bare (0001)-oriented cobalt surface, surface Co atom (bonded to 9 Co, and to Al of the adsorbate; level with the adsorbate-free surface's top heavy atom; one of 3 alike) beside the adsorbed product of the step AlMe* → Al* + Me* (earlier: AlMe3 monomer dissociates at its bond to Me, then the fragment gives Me to the face), surface concentration Γ = 1.19 nm⁻² by r2SCAN on r2SCAN+rVV10 geometries (remark: the product may have lower forms) => ground-state QTAIM charge of Co -0.47 e, Co Bader charge (core-hole state, incl. hole charge) -0.45 e, site-resolved Co spin moment in the electronic ground state 1.64 μ_B, spin magnetic moment localised on the cobalt site with the core-level vacancy present 0.39 μ_B, range of initial-state Co 2p3/2 core-level shifts among like atoms (max − min) 0.05 eV
cubic Mo₃Al (Pm3̄n), cobalt incorporated on the molybdenum sublattice by DFT-r2SCAN => q_Bader(Co) -0.50 e, magnetic moment on the Co atom 1.50 μ_B, relaxation volume ΔV_rel -3.3 Å3, shortest cobalt-molybdenum distance 2.48 Å, shortest cobalt-aluminum distance 2.71 Å
hydroxylated (1̄11) surface of monoclinic HfO₂ with 2.3 terminal and 2.3 bridging OH groups per nm², Co atom (in C2CoNO3; bonded to N and 2 C, and to O of the surface) of the adsorbed product of the step Co(CO)3(NO) → Co(CO)2(NO)* + CO, surface concentration Γ = 0.76 nm⁻² by r2SCAN on r2SCAN+rVV10 geometries (remark: the product may have lower forms; less sure, as electrons probably drifted into a level that the hole pulls down) => Co Bader charge (core-hole state, incl. hole charge) 0.61 e, Bader electrons gained by the adsorbate upon core-hole creation (overestimates the charge transfer) 0.22
NbSi2 (P6222), Co on Si's site by DFT-r2SCAN => q_Bader(Co) -0.18 e, magnetic moment on the Co atom 1.62 μ_B, relaxation volume ΔV_rel 0.9 Å3, shortest cobalt-silicon distance 2.50 Å, shortest cobalt-niobium distance 2.65 Å
interstitially incorporated Co in amorphous MgAl₂O₄, charge state +1, ground-state site in each structural model, averaged over models by DFT-r2SCAN (remark: a learned potential made the glass) => net atomic charge of Co from Bader analysis 0.71 e, total magnetic moment 2 μ_B